francisite-type BiCu3O8Se2I / HSE06 hybrid DFT / calculated minimum direct band gap 2.61 eV / calculated band gap with SOC 2.35 eV
OsNd3O7 (space group Cmcm, orthorhombic) / HSE06 hybrid DFT (remark: 4f levels left out) / calculated minimum direct band gap 2.50 eV
VKCl2F (space group P4/mmm, tetragonal) / HSE06 hybrid DFT / calculated minimum direct band gap 3.81 eV
VRhMnO6 (space group P-31c, trigonal) / HSE06 hybrid DFT / calculated minimum direct band gap 1.75 eV
VCdK2Cl6 (space group Fm-3m, cubic) / HSE06 hybrid DFT / calculated minimum direct band gap 2.94 eV
CsAgH2Cl4 (space group I222) / HSE06 hybrid DFT / calculated minimum direct band gap 5.05 eV / calculated band gap with SOC 4.84 eV
Na2NiBr4 (space group Cmmm) / HSE06 hybrid DFT / calculated minimum direct band gap 3.78 eV
NpK2Rb3O6 (space group C2/m, monoclinic) / r2SCAN meta-GGA / calculated minimum direct band gap 1.61 eV / calculated band gap with SOC 1.26 eV